formula; space group; system; method; remark; result
RhSrBaGe; R3m, No. 160; (11-20) surface plane, slab thickness = 6.5 Å; GGA-PBEsol; -; E_vac − EF 2.66 eV
Al5AgNiRhCo2; Amm2, No. 38; -; LDA; -; computed VBM–CBM gap 0.00 eV
W2NbVO10; P4mm, No. 99; -; CAM-B3LYP; doubtful; computed largest Eg near the Fermi energy 3.783 eV
aluminum tetraoxycarbide (Al4CO4); Cmc21, No. 36; substitutional selenium on the carbon site, site fraction 1/6; HSE; -; substitutional energy 3.91 eV